formula & symmetry & system & theory & ionization potential [eV] \\
\hline
thallous chloride(001) surface & Fm$\bar{3}$m & slab thickness = 9.5 Å & HSE & 6.09 \\
Ga$_{2}$TeS & - & free-standing 2D crystal & LDA & 5.72 \\
ZrTeS$_{4}$ & C2/m & free-standing 2D crystal, layer count 1 & r2SCAN+D3(BJ) & 6.20 \\
Sc$_{2}$Ge$_{2}$Te$_{5}$(010) surface & Cm & slab thickness = 11.7 Å & optPBE-vdW & 5.15 \\
MgB$_{2}$S$_{4}$(101) surface & I4/m & slab thickness = 12.3 Å & GGA-PBEsol & 6.15 \\
zinc molybdenum oxide & C2/c & free-standing 2D crystal, 2 monolayers & HSE & 8.82 \\
K-Pt compound K$_{2}$Pt & Fm$\bar{3}$m & (111) facet, slab thickness = 8.6 Å & r²SCAN & 2.85 \\
magnesium hafnate(10$\bar{1}$1) surface & R$\bar{3}$ & slab thickness = 4.4 Å & r²SCAN & 5.76 \\
Ge$_{2}$SeTe(11$\bar{2}$0) surface & R3m & slab thickness = 8.2 Å & LDA & 5.08 \\
antifluorite Rb2O & Fm-3m & (110) surface, 4.7 Å film & r2SCAN+SOC & 2.00 \\
BaTeS$_{3}$(001) surface & Pnma & slab thickness = 5.5 Å & HSE & 5.32 \\
CsRbBr$_{2}$F$_{2}$(100) surface & I4mm & slab thickness = 8.3 Å & r²SCAN & 4.78 \\
anti-K2NiF4-type K$_{4}$OBr$_{2}$(100) surface & - & slab thickness = 12.8 Å & HSEsol+SOC & 3.43 \\
2H-vanadium(IV) selenide & P6$_{3}$/mmc & free-standing 2D crystal, 2 monolayers & r2SCAN+D3(BJ)-ATM & 5.59 \\
Cd$_{2}$Zn$_{3}$S$_{2}$Se$_{3}$(100) surface & Imm2 & slab thickness = 8.0 Å & r²SCAN & 5.96 \\
CoFCl & - & neutral Co vacancy in a sheet, 36-atom cell & GGA-PBEsol & 6.21 \\